compound; functional; remark; result
the reaction CH3OH* → CH3* + OH* on Al/Ir-terminated IrAl(110); harmonic transition-state theory on r2SCAN+rVV10//rev-vdW-DF2; the same calculation in rev-vdW-DF2 missed its lab check on barriers; "decadic logarithm of the forward rate coefficient in s⁻¹ at 200 °C -1.4; decadic logarithm of the forward rate coefficient in s⁻¹ at 300 °C 1.2; decadic logarithm of the forward rate coefficient in s⁻¹ at 400 °C 3.1; log10 of the reverse rate constant in s⁻¹ at 300 °C, per site at unit coverages -5.6; log₁₀ of the surface reaction probability per collision from the gas phase at 300 °C -7.8"
BO* → B* + O* on Si-terminated tetragonal WSi2(112); harmonic transition-state theory on rev-vdW-DF2; "this method missed its lab check on barriers; the surface itself rearranges; a lower path, on which other bonds change too, may exist; the barrier may be too low, as DFT didn't follow the whole path"; "decadic logarithm of the forward rate coefficient in s⁻¹ at 200 °C -4.5; decadic logarithm of the forward rate coefficient in s⁻¹ at 300 °C -1.5; decadic logarithm of the forward rate coefficient in s⁻¹ at 400 °C 0.7"
NH2N* dissociation to NHN* + H* at the (0001) surface of ruthenium; harmonic transition-state theory on r2SCAN+rVV10//rev-vdW-DF2; the same calculation in rev-vdW-DF2 missed its lab check on barriers; "decadic logarithm of the forward rate coefficient in s⁻¹ at 200 °C 3.4; decadic logarithm of the forward rate coefficient in s⁻¹ at 300 °C 5.2; decadic logarithm of the forward rate coefficient in s⁻¹ at 400 °C 6.5; log10 of the reverse rate constant in s⁻¹ at 300 °C, per site at unit coverages 3.5"
the reaction CH3CHCHC(CH3)O* → CH3CCHC(CH3)O* + H* on Co/Si-terminated CoSi(100); harmonic transition-state theory on r2SCAN+rVV10//rev-vdW-DF2; "the same calculation in rev-vdW-DF2 missed its lab check on barriers; the slab's lower magnetic state isn't used"; "decadic logarithm of the forward rate coefficient in s⁻¹ at 200 °C 4.5; decadic logarithm of the forward rate coefficient in s⁻¹ at 300 °C 6.1; decadic logarithm of the forward rate coefficient in s⁻¹ at 400 °C 7.3; log10 of the reverse rate constant in s⁻¹ at 300 °C, per site at unit coverages 9.8; log₁₀ of the surface reaction probability per collision from the gas phase at 300 °C 0.0"
CH3C(CH)N* dissociation into CH3CN* and CH* on W(110); harmonic transition-state theory on r2SCAN+rVV10//rev-vdW-DF2; the same calculation in rev-vdW-DF2 missed its lab check on barriers; "decadic logarithm of the forward rate coefficient in s⁻¹ at 200 °C 8.1; decadic logarithm of the forward rate coefficient in s⁻¹ at 300 °C 9.0; decadic logarithm of the forward rate coefficient in s⁻¹ at 400 °C 9.6; log10 of the reverse rate constant in s⁻¹ at 300 °C, per site at unit coverages -3.0"
CHCHC* dissociation into CHC* and CH* on Ir(111); harmonic transition-state theory on RPBE//rev-vdW-DF2; -; "decadic logarithm of the forward rate coefficient in s⁻¹ at 200 °C 0.5; decadic logarithm of the forward rate coefficient in s⁻¹ at 300 °C 2.8; decadic logarithm of the forward rate coefficient in s⁻¹ at 400 °C 4.4; log10 of the reverse rate constant in s⁻¹ at 300 °C, per site at unit coverages 1.8"
the reaction CNH* → NH* + C* on Mo(111); harmonic transition-state theory on optB88-vdW//rev-vdW-DF2; the same calculation in rev-vdW-DF2 missed its lab check on barriers; "decadic logarithm of the forward rate coefficient in s⁻¹ at 200 °C 7.3; decadic logarithm of the forward rate coefficient in s⁻¹ at 300 °C 8.3; decadic logarithm of the forward rate coefficient in s⁻¹ at 400 °C 9.0; log10 of the reverse rate constant in s⁻¹ at 300 °C, per site at unit coverages 4.2"
the reaction CH3I* → CH3* + I* on Si-terminated TiSi(210) (axes b < c < a); harmonic transition-state theory on rev-vdW-DF2; this method missed its lab check on barriers; "decadic logarithm of the forward rate coefficient in s⁻¹ at 200 °C 5.1; decadic logarithm of the forward rate coefficient in s⁻¹ at 300 °C 6.3; decadic logarithm of the forward rate coefficient in s⁻¹ at 400 °C 7.2; log10 of the reverse rate constant in s⁻¹ at 300 °C, per site at unit coverages -1.0; log₁₀ of the surface reaction probability per collision from the gas phase at 300 °C -1.2"